Calculated properties

- Li3Zr2Ir4Te12 (P2/m, monoclinic): r2SCAN+D4 shear modulus 28 GPa, Young's modulus 70 GPa
- HgMnGe2Te2O12 (P-3, trigonal): r2SCAN+U energy of formation -1.47 eV per atom
- BiTh2TaO8 (I-42m, tetragonal), (103) slab: r2SCAN meta-GGA surface energy 1.04 J/m²
- HfTi3N4 (Pm-3m, cubic): r2SCAN meta-GGA volume 10.1 Å³ per atom
- ZnSbO3F (P-1, triclinic): HSE06 hybrid DFT theoretical least direct gap 3.25 eV, theoretical band gap with spin-orbit coupling 3.20 eV
- CuO (P-1), (001) surface: r2SCAN+U+rVV10 (remark: may be polar) surface energy 0.88 J/m²
- CuScS2 (P3m1, trigonal), (10-12) slab: r2SCAN meta-GGA surface energy 0.55 J/m²
- Ta2Au6Al (C2/m, monoclinic): r2SCAN meta-GGA energy of formation -0.15 eV per atom
- Y3AlBr3 (Pm-3m): r2SCAN+rVV10 energy of formation -1.36 eV per atom
- Ca4NiHf3O12 (P-1, triclinic): r2SCAN meta-GGA shear modulus 98 GPa, Young's modulus 246 GPa
- MgAu2GeS4 (I-42m): r2SCAN meta-GGA net moment 0.00 μB per atom
- NaCl-type tin selenide: r2SCAN+rVV10 net moment 0.00 μB per atom
- CsTa3Se3 (P63/m, hexagonal): r2SCAN meta-GGA volume 28.0 Å³ per atom
- LiBaSb (P63/mmc), (10-12) surface: r2SCAN+rVV10 ionization potential 3.48 eV
- ZnGaPS (Pmm2), Cu on Zn's site: the study of a defect (r2SCAN, against HSE06's band edges, with one trapped carrier's self-interaction removed) defect's formation energy in mid-gap, under the growth that favours it -0.09 eV
- K2MgBr4 (Pbam, orthorhombic): r2SCAN+rVV10 net moment 0.00 μB per atom